## baddeleyite-type hafnia, Re$_\text{Hf}$, M$_{tot}$ = 3 μ_B at q = 0, M$_{tot}$ = 2 μ_B at q = -1
HISS results
remark: such values missed their lab check
vertical photoluminescence energy for electron capture at charge 0: 0.42 eV
E$_{abs}$ for electron photoemission to the conduction band from q = -1 (vertical): 2.25 eV